DFT results

r2SCAN meta-GGA run on rhombohedral La3Pd4 in R-3, (3-2-12) facet finished: WF = 2.99 eV
the study of a defect (r²SCAN, against HSE06's band edges, with one trapped carrier's self-interaction removed) run on CdZn4Se4S in Imm2, Li on Zn's site finished: defect formation enthalpy at mid-gap EF under the growth conditions most favourable to the defect = 0.09 eV